formula & theory & remark & log10 of the pseudo-first-order rate constant in s⁻¹ at 100 Pa of co-reactant and 200 °C & log10 of the pseudo-first-order rate constant in s⁻¹ at 100 Pa of co-reactant and 300 °C & log10 of the pseudo-first-order rate constant in s⁻¹ at 100 Pa of co-reactant and 400 °C \\
\hline
gas-phase reaction ZrCp(NMe2)3 + H2O → ZrCp(NMe2)2(OH) + HNMe2 & transition-state theory on CCSD(T)//PBE0-D3(BJ) & not checked against measurements; the reactants first form a complex; the barrier from the reactants' complex may be much higher & 2.0 & 1.9 & 1.9 \\